First-principles data

Task: estimate the r2SCAN+rVV10 shifted to the HSE06 gap result for RbTl2TaCl8 in P2/m.
Answer: theoretical onset energy in excess of the band gap Eg 0.06 eV, threshold energy for direct absorption of 10 per micrometer 2.56 eV, coefficient of direct absorption for 589 nm light 0.00 per μm and ideal solar cell efficiency for a 0.5 μm thick absorber with direct absorption only 15.2 %

Task: estimate the DFT (r2SCAN) result for Cs2(NH3)H2 in Cm.
Answer: me* along b 0.90 m_e, electron effective mass at 25° from [101] 1.1 m_e and electron effective mass at 3° from [10−1] 1.8 m_e